Q: What does ωB97X-D3(BJ) give for gaseous SnMe3(acac)⁻ (doublet, anion of: (acetylacetonato)trimethyltin)?
A: The min ∠C-Sn-O is 84 °, the largest ∠C–Sn–O is 169 ° and the O–Sn–O valence angle is 85 °.